Computed values

[r2SCAN] amorphous In-Ga oxide (In:Ga = 1:2), O atom (neighbours Ga at 1.95 Å (which has 5 O), Ga at 1.99 Å (5 O), In at 2.15 Å (5 O), In at 2.49 Å (5 O); 2.69 Å from the defect) at an O vacancy holding one H (charge +1; as H on metal; the missing O was bonded to 3 In and 1 Ga; nearest metals Ga at 1.9 Å, In at 2.1 Å, In at 2.3 Å, In at 2.7 Å and In at 3.6 Å) (remark: such values missed their lab check; a learned potential made the glass; the sign means little, as η is near 1): ¹⁷O quadrupole coupling constant (C_Q) = 2.34 MHz, EFG asymmetry parameter η = 0.97
[r2SCAN+rVV10] α-cristobalite SiO2(101) with 4.9 single silanols per nm², band of the O-H stretch of OH bonded to Ta (3 modes per cell) at the reacting site before the step Ta-O-H* + HfCl4 → Ta-O-HfCl3* + HCl (earlier: TaCl5 binds at O-H and loses Cl as HCl, then H2O replaces the grafted group's Cl with OH, releasing HCl (four times)), 1.6 nm² cell (remark: such values missed their lab check in r2SCAN+rVV10): mean harmonic wavenumber weighted by IR intensity = 3820 cm-1, 0→1 transition wavenumber (Morse oscillator estimate) = 3636 cm-1, harmonic freq. (deuterated, H → D) = 2781 cm-1
[RPBE on rescaled r2SCAN geometries] tungsten monocarbide (P-6m2, #187), P bound to the C vacancy, P neighboring 6 W and 8 C, vacancy creation included, reference states: P2(g) for added P, elemental carbon for removed C (remark: not checked against measurements): energy of solution ΔE_sol (ZPE not included) = 0.49 eV, heat of solution with the ZPE correction calculated in r2SCAN = 0.56 eV
[ωB97M-V/C-PCM//B3LYP-D4] aqueous-phase reaction between H2O and GeH(GeH3)(SiH3)2 forming H2 and Ge(OH)(GeH3)(SiH3)2, 1 M undissociated species in pure water, implicit solvent only (remark: checked against only a few measurements): ΔrG(25 °C) = 10.7 kJ/mol
[HSE06] 4H-carborundum, P–Sc defect pair (P_C–Sc_Si), global-minimum configuration found for each charge state (remark: not checked against measurements): ε(+1/0) − E_VBM at ΔV/V = -1.5% (hydrostatic) = 0.356 eV, ε(+1/0) − E_VBM at ΔV/V = +1.5% (hydrostatic) = 0.328 eV, Fermi level above EV at which the stable charge state changes between +1 and 0, with -2% biaxial strain in the (001) plane = 0.373 eV, Fermi level above EV at which the stable charge state changes between +1 and 0, with +2% biaxial strain in the (001) plane = 0.168 eV, thermodynamic transition level (+1/0) relative to the valence band maximum, uniaxial stress along [100] giving -1% strain, energetically preferred orientation = 0.298 eV, thermodynamic transition level (+1/0) relative to the valence band maximum, uniaxial stress along [100] giving +1% strain, energetically preferred orientation = 0.292 eV
[HSE06-D3//r2SCAN+rVV10] GaMe3 adsorbed on GaAs(100)-(2×2), ending in As-S pairs, coverage 0.78 per nm², intact (remark: not checked against measurements; at best metastable, as a reacted form is lower in r2SCAN+rVV10): adsorbate binding energy Eb (more negative = stronger binding) = -0.97 eV
[HISS + one-dimensional multiphonon theory with HSE06 coupling] diamond cubic elemental silicon (Fd-3m, #227), B–Fe defect pair (B_Si–Fe_i), M_tot = 4 μ_B at q = +1, M_tot = 3 μ_B at q = 0 (remark: from an extrapolated curve; such values missed their lab check badly, and real capture can be far faster): direct non-radiative multiphonon capture cross-section for holes at 300 K, defect initially in charge state 0 = 1.5e-15 cm²
[r2SCAN+rVV10] monoclinic HfO2(001) hydroxylated to 7.6 bridged OH groups/nm², O atom (bonded to C) of intact adsorbed CO, coverage 0.95 × 10¹⁴ cm⁻²: O-C bond distance = 1.12 angstrom, height z (z = 0 at the top heavy atom of the adsorbate-free surface) = 2.1 angstrom